We ran r2SCAN on a Zn atom (neighbours O at 1.93, 1.96 and 2.03 Å; H at 1.75 Å; nearest metal Ga at 2.89 Å; 1.75 Å from the defect) at an O vacancy with one H 2.2 Å away (charge 0; as H on metal; the missing O was bonded to 2 In and 1 Ga; the metals nearest to the vacant site are In at 1.7 Å, Ga at 1.9 Å, In at 2.9 Å, Zn at 3.2 Å and In at 3.4 Å) in a-In–Ga–Zn–O with cation ratio In:Ga:Zn = 3:1:1 (remark: not checked against measurements; a learned potential made the glass; it may ionize in a larger cell; the isotropic part lacks core polarization; this form is never the stable one in HSE06) and found that its ⁶⁷Zn Fermi contact coupling constant is 52.4 MHz, its smallest-magnitude principal value of the ⁶⁷Zn hyperfine tensor is 47.4 MHz, its ⁶⁷Zn hyperfine tensor eigenvalue of second-largest magnitude is 48.2 MHz and its ⁶⁷Zn HFC tensor principal value of greatest magnitude is 61.6 MHz. We ran LAK on r²SCAN geometries on a Zn atom (neighbours O at 1.86, 1.94 and 1.95 Å; nearest metal In at 2.90 Å; 2.14 Å from the defect) at an O vacancy with one H 2.7 Å away (charge 0; as H on metal; the missing O was bonded to 2 In and 1 Zn; the metals nearest to the vacant site are In at 1.7 Å, Zn at 2.1 Å, In at 2.2 Å, In at 3.1 Å and Zn at 3.7 Å) in a-In-Zn-O (cation ratio In:Zn = 1:1) (remark: not checked against measurements; a learned potential made the glass; the isotropic part lacks core polarization; this form is never the stable one in HSE06) and found that its ⁶⁷Zn Fermi contact coupling constant is 9.1 MHz, its smallest-magnitude principal value of the ⁶⁷Zn hyperfine tensor is 2.6 MHz, its ⁶⁷Zn hyperfine tensor eigenvalue of second-largest magnitude is 7.8 MHz and its ⁶⁷Zn HFC tensor principal value of greatest magnitude is 17.0 MHz. We ran r2SCAN on a Zn atom (neighbours O at 1.92, 1.94, 1.98 and 2.21 Å; nearest metal Zn at 2.82 Å; 5.4 Å from the defect) at an O vacancy holding one H (charge 0; as H on metal; the missing O was bonded to 4 Zn; nearest metals Zn at 1.9 Å, Zn at 2.0 Å, Zn at 2.1 Å, Zn at 2.4 Å and Zn at 3.6 Å) in amorphous Ga-Zn oxide (Ga:Zn = 1:5) (remark: not checked against measurements; a learned potential made the glass; the isotropic part lacks core polarization; this form is never the stable one in HSE06) and found that its ⁶⁷Zn Fermi contact coupling constant is 12.6 MHz, its smallest-magnitude principal value of the ⁶⁷Zn hyperfine tensor is 11.9 MHz, its ⁶⁷Zn hyperfine tensor eigenvalue of second-largest magnitude is 12.1 MHz and its ⁶⁷Zn HFC tensor principal value of greatest magnitude is 13.9 MHz. When a Zn atom (neighbours O at 2.07, 2.08, 2.08 and 2.20 Å; H at 1.83 Å; nearest metal Zn at 3.10 Å; 1.72 Å from the defect) at an O vacancy holding one H (charge 0; as H on metal; the missing O was bonded to 2 Ga and 1 Zn; nearest metals Zn at 1.7 Å, Ga at 2.1 Å, Ga at 2.5 Å, Ga at 3.0 Å and Ga at 3.2 Å) in a-Ga-Zn-O (cation ratio Ga:Zn = 2:1) is calculated with HSE06 on r²SCAN geometries (remark: not checked against measurements; a learned potential made the glass; it may ionize in a larger cell; the isotropic part lacks core polarization; this form is never the stable one in HSE06), the ⁶⁷Zn Fermi contact coupling constant is 96.0 MHz, the smallest-magnitude principal value of the ⁶⁷Zn hyperfine tensor is 93.0 MHz, the ⁶⁷Zn hyperfine tensor eigenvalue of second-largest magnitude is 93.0 MHz and the ⁶⁷Zn HFC tensor principal value of greatest magnitude is 101 MHz. When a Zn atom (neighbours O at 1.90 and 1.95 Å; nearest metal Ga at 2.82 Å; 1.78 Å from the defect) at an O vacancy with one H 3.4 Å away (charge 0; as H on metal; the missing O was bonded to 1 Ga and 3 Zn; the metals nearest to the vacant site are Zn at 1.8 Å, Ga at 1.8 Å, Zn at 2.9 Å, Zn at 3.4 Å and Zn at 3.4 Å) in a-In–Ga–Zn–O with cation ratio In:Ga:Zn = 1:1:2 is calculated with LAK on r²SCAN geometries (remark: not checked against measurements; a learned potential made the glass; the isotropic part lacks core polarization; this form is never the stable one in HSE06), the ⁶⁷Zn Fermi contact coupling constant is 255 MHz, the smallest-magnitude principal value of the ⁶⁷Zn hyperfine tensor is 241 MHz, the ⁶⁷Zn hyperfine tensor eigenvalue of second-largest magnitude is 248 MHz and the ⁶⁷Zn HFC tensor principal value of greatest magnitude is 274 MHz.